Calculated properties

At the DD-RSH-CAM level, Ta_Si in zinc-blende GeSi (space group F-43m, #216) shows a distance from the Ta atom to its nearest neighbour, Si (charge +1) of 2.54 Å, a displacement of the Ta atom from the lattice site (charge +1) of 2.19 Å, a distance from the Ta atom to its nearest neighbour, Si (charge 0) of 2.52 Å, a displacement of the Ta atom from the lattice site (charge 0) of 2.25 Å, a distance from the Ta atom to its nearest neighbour, Si (charge -1) of 2.45 Å and a displacement of the Ta atom from the lattice site (charge -1) of 2.29 Å.